First-principles data

Compound & Space group & lab value & Theory & Computed band gap E$_{g}$ [eV] \\
\hline
GeSc$_{2}$Se$_{4}$ & Fd$\bar{3}$m, #227 & - & HSE & 1.25 \\
magnesium aluminium oxide & Cm, #8 & - & r²SCAN & 6.03 \\
CdPtO2(OH)2 & C2/c & - & HSE & 3.78 \\
HNTh & P4/nmm, #129 & - & HSE & 2.59 \\
Pb3O2(OH)2·H2O & P42/nmc & - & HSE & 3.97 \\
HgBeTe2 & P-4m2 & - & HSE & 1.21 \\
N$_{4}$Na$_{2}$SrTh$_{2}$ & R$\bar{3}$m, #166 & - & HSE & 2.50 \\
BeNbNi$_{6}$ & Pm$\bar{3}$m, #221 & - & r²SCAN & 0.00 \\
β-sulfur(VI) oxide & - & - & HSE & 7.53 \\
Bi$_{2}$O$_{7}$Sr$_{2}$ & Imma, #74 & - & HSE & 1.80 \\
Ca2Ir2In & C2/c & - & r²SCAN & 0.00 \\
pyrochlore Ir$_{2}$La$_{2}$O$_{7}$ & - & - & r²SCANh & 0.31 \\
O$_{8}$P$_{2}$SrZr & P$\bar{1}$, #2 & - & HSE & 6.10 \\
ZnBe3Se4 & Cm & - & HSE & 3.37 \\
SrSn2As2 & R-3m & - & HSE & 0.00 \\
Al$_{3}$BaLiN$_{4}$ & I4$_{1}$/a, #88 & - & DD-r²SCANH with spin-orbit coupling & 4.36 \\
HfLaO$_{6}$Ta & P2$_{1}$2$_{1}$2$_{1}$, #19 & - & HSE & 5.66 \\
As$_{2}$BeGe & I$\bar{4}$2d, #122 & - & HSE & 1.28 \\
Ca$_{9}$In$_{2}$O$_{12}$ & P$\bar{1}$, #2 & - & HSE & 4.74 \\
K$_{2}$MoO$_{3}$S & C2/m, #12 & - & GW (G0W0 from r²SCAN) & 5.53 \\
distrontium iridium tetroxide & P$\bar{6}$2m, #189 & Sr2IrO4 (I41/acd): optical gap 0.3 eV (298 K, approximate value, optical conductivity) & HSE & 1.45 \\
zirconium chloride & P2/c, #13 & - & r²SCAN+rVV10 & 3.92 \\
OSc$_{3}$ & P$\bar{3}$m1, #164 & - & SCAN & 0.00 \\
Hf8N & Pnnm & - & r²SCAN & 0.00 \\